Computed values

TaMoCo8Al2 in P3m1, #156 / HSE06 / DOS near E_F (about ±0.4 eV): 0.359 states/eV per atom / DOS spin polarization near E_F: 2.24 % / largest local spin magnetic moment μ_spin: 2.125 μ_B